a-InGaZnO$_4$ (low density, 5.53 g/cc), Zn atom (bonded to 4 O at 1.94 to 2.02 Å) (the lower in coupling of 2 such), defect-free, quenched sample 7 by HSE06 on r²SCAN geometries (remark: such values missed their lab check; a learned potential made the glass) -> quadrupole coupling C_Q of ⁶⁷Zn 13.8 MHz